DFT results

1. CaY2SnO6 (R3), ε_biax = +3% in the (10-10) plane: DFT-HSE06 theoretical band gap 5.08 eV
2. Sc4P3Se (Pm-3m), lattice fixed to that of Sc4As3Se: DFT-HSE06 density of states within about 0.2 eV of the Fermi level 0.183 states/eV per atom
3. Cu2CdSiS2Te2 (C2), uniaxial strain ∥ [001]: +2%: AM05+U theoretical smallest direct gap 0.850 eV
4. RbGaGeCl6 (P312): DFT-HSE06 theoretical band gap 3.90 eV
5. zinc-blende ZnSe, applied [110]–[001] shear of +5.4%: DFT-HSE06 theoretical band gap 2.24 eV; vs observed: unstrained ZnSe (F-43m): band gap 2.7 eV (bulk)
6. Rh2CdPb3 (Fmmm): PET-MAD-S 1.6 (machine-learned potential) (remark: without LO-TO splitting) top optical phonon 168 cm-1
7. Ca2Sc3GaTe8 (Pm), lattice fixed to that of Ca2Al3GaTe8: HLE17 theoretical band gap 1.21 eV
8. BaSr3Sb2O (I4mm): SevenNet-0 (machine-learned potential) bulk modulus 34 GPa
9. MgAu2Sn (Fm-3m): PET-OMat-S (machine-learned potential) bulk modulus 76 GPa
10. Sn2S3 (C2/m): rVV10 density of states within about 0.4 eV of the Fermi level 0.434 states/eV per atom, highest zone-centre vibration of the computed cell 268.7 cm⁻¹
11. Au5GaSb (P4/mmm): MACE-MPA-0 (machine-learned potential) volume 19.6 Å³/atom
12. ScLa2Zn3 (P4/mmm): PET-MAD-S 1.6 (machine-learned potential) bulk modulus 53 GPa
13. NbAl2C2 (R-3m): OFR2 density of states within about 0.2 eV of the Fermi level 0.262 states/eV per atom
14. Ta4WMoAg2 (Amm2), lattice fixed to that of Ta4WMoRu2: DFT-PBEsol phonon-limited resistivity at 300 K 42.9 μΩ cm
15. In2Al2P3As (R3m), -1.5% biaxial strain in the (0001) plane: DFT-HSE06 theoretical smallest direct gap 1.608 eV, energy relative to the unstrained cell 5.469 meV/atom, mean in-plane stress, positive in tension -2.521 GPa
16. PdSn (P213): DFT-PBEsol phonon-limited resistivity at 300 K 66.9 μΩ cm
17. Sc2Y (I4/mmm): DFT (LDA) density of states within about 0.2 eV of the Fermi level 1.590 states/eV per atom, mean Fermi velocity 2.788 10⁵ m/s
18. Pb2ZnSSe2 (Imm2): HLE16 hole mass (harmonic mean over directions) 0.970 m_e
19. NaMgBN2 (I-4m2): DFT-PBEsol elastic constant C13 54.29 GPa, elastic constant C33 110.7 GPa, elastic constant C44 6.98 GPa, Poisson's ratio (Hill average) 0.407
20. MoO2F2 (Pmc21): vdW-DF2 highest zone-centre vibration of the computed cell 954.9 cm⁻¹
21. InGaO3 II, -2.25% uniaxial deformation along [11-20], cell otherwise fixed: PET-OMat-S (machine-learned potential) energy relative to the unstrained cell 5.022 meV/atom, uniaxial stress, positive in tension -6.105 GPa
22. SrAu4P2 (R-3m): PET-MAD-S 1.6 (machine-learned potential) energy of formation -0.31 eV/atom
23. AlPSSe3 (P1): DFT-r2SCAN mean electron mass 0.71 m_e
24. TiNiPtAl (F-43m), P = 8 GPa: SevenNet-l3i5 (machine-learned potential) (remark: without LO-TO splitting) top optical phonon 276 cm-1